Calculated properties

DFT-r2SCAN gives ScAuIn (P6̄2c) a reflection dip wavelength λ_dip of 440 nm and a dip reflectivity R_dip of 43 %.
r2SCAN+rVV10 gives Ba₂AuGaN (P2₁/m) a reflection dip wavelength λ_dip of 550 nm and a dip reflectivity R_dip of 27 %.
DFT-r2SCAN predicts that BaMg₃Al₂ (C2/m) has a reflection dip wavelength λ_dip of 690 nm and a dip reflectivity R_dip of 58 %.
DFT-r2SCAN predicts that Ir₂HfSn (P6₃/mmc) has a reflection dip wavelength λ_dip of 670 nm and a dip reflectivity R_dip of 42 %.
DFT-r2SCAN predicts that NiAuSe₂ (P6₃/mmc) has a reflection dip wavelength λ_dip of 670 nm and a dip reflectivity R_dip of 31 %.
DFT-r2SCAN gives La₂PdAu₃ (Pmm2) a reflection dip wavelength λ_dip of 550 nm and a dip reflectivity R_dip of 35 %.
DFT-r2SCAN predicts that Sc₆FeIn₂ (P6̄2m) has a reflection dip wavelength λ_dip of 540 nm and a dip reflectivity R_dip of 41 %.
DFT-r2SCAN gives LaMg₁₁Cu (C2/m) a reflection dip wavelength λ_dip of 440 nm and a dip reflectivity R_dip of 72 %.
DFT-r2SCAN gives Mg₃Cu₂Ga₃ (Cmcm) a reflection dip wavelength λ_dip of 520 nm and a dip reflectivity R_dip of 66 %.
DFT-r2SCAN predicts that Zr₄ZnC₃ (P6₃/mmc) has a reflection dip wavelength λ_dip of 600 nm and a dip reflectivity R_dip of 35 %.
DFT-r2SCAN predicts that TiCoSi (P6̄2m) has a reflection dip wavelength λ_dip of 480 nm and a dip reflectivity R_dip of 52 %.
DFT-r2SCAN gives SrPdAsO₆ (P312) a reflection dip wavelength λ_dip of 740 nm and a dip reflectivity R_dip of 9 %.
r2SCAN+rVV10 predicts that Cs₂LiTlBi₂ (Ibam) has a reflection dip wavelength λ_dip of 560 nm and a dip reflectivity R_dip of 32 %.
DFT-r2SCAN gives NbC (P63/mmc) a reflection dip wavelength λ_dip of 390 nm and a dip reflectivity R_dip of 42 %.
r2SCAN+rVV10 gives Ag₃Te₂S (Cmcm) a reflection dip wavelength λ_dip of 460 nm and a dip reflectivity R_dip of 22 %.
DFT-r2SCAN predicts that Y₁₂Ni₆P (Im3̄) has a reflection dip wavelength λ_dip of 700 nm and a dip reflectivity R_dip of 47 %.